DFT results

At the r2SCAN meta-GGA level, Hf replacing Ga (HfGa) in chalcopyrite copper gallium diselenide (#122) (x_Hf = 25%) shows a net spin moment of the cell of 0.952 μB and a largest spin moment on one atom of 0.430 μB. According to PET-MAD-S 1.6 (machine-learned potential), Al replacing Ga (AlGa) in cubic Ti6ZnGa (#200) (1 out of 4) has a substitution energy of 0.51 eV. At the DFT (PBEsol) level, Au replacing Ni (AuNi) (site 2 of 2) in hexagonal Pt2Ni3Cu5 (#187) (x_Au = 16.7%) shows a density of states within about 0.4 eV of the Fermi level of 0.914 states/eV per atom and a largest spin moment on one atom of 0.217 μB. At the DFT-LDA level, hexagonal PbBrI (#189) shows a mean electron mass of 0.25 electron masses. At the r2SCAN meta-GGA level, tetragonal FrLiHgS2 (#119) shows an energy of formation of -1.03 eV per atom. At the PET-OMat-S (machine-learned potential) level, neutral Ru on the Cu site (RuCu) (site 2 of 4) in tetragonal RuNiCu4Al6 (#99) (48-atom cell, chemical potentials of the pure elements) shows a defect formation energy of -1.67 eV. According to optB88-vdW, the (010) surface of Sc5PS4 (Immm) (10.3 Å film) (remark: doubtful: it includes the strain energy of another functional's geometry) has a surface energy of 0.87 J/m². According to r2SCAN+SOC, orthorhombic La2Rh2Ga (#64) (remark: doubtful: it includes the strain energy of another functional's geometry) has an energy of formation of -0.84 eV per atom. At the r2SCAN+D3(BJ) level, a (10-10)-oriented trigonal Ag5Cu4 surface (#157) (4.1 Å thick film) (remark: doubtful) shows a density of states within about 0.2 eV of the Fermi level of 0.364 states/eV per atom. According to DFT (PBEsol), neutral Ga on the Co site (GaCo) in rhombohedral Co3GaAl3 (#166) (28-atom cell, chemical potentials of the pure elements) has a defect formation energy of 1.99 eV. According to PET-OMat-S (machine-learned potential), orthorhombic NiIn2 (#70) has a bulk modulus of 78 GPa. At the r2SCAN+rVV10 level, La replacing Sr (LaSr) in monoclinic Sr2RuTlO6 (#12) (1 out of 6) (remark: not the ground state) shows a net spin moment of the cell of 8 μB and a largest spin moment on one atom of 1.637 μB. According to DFT (PBEsol), orthorhombic Li3Ge (#71) (remark: doubtful) has a lattice constant a of 4.380 Å, a lattice constant b of 4.382 Å, a mean distance to the nearest neighbour of 2.685 Å and a mean distance from Ge to its 8 nearest neighbours of 2.685 Å. According to r2SCAN meta-GGA, tetragonal La2Pd2Te (#127) has a density of states within about 0.2 eV of the Fermi level of 0.316 states/eV per atom. At the EAM (force field) level, a (001)-oriented orthorhombic AuAg surface (#51) (15.0 Å thick film) shows a surface energy of 1.19 J/m². At the BEEF-vdW level, HgZn2SeTe2 (Cm) shows an energy of formation of -0.36 eV per atom.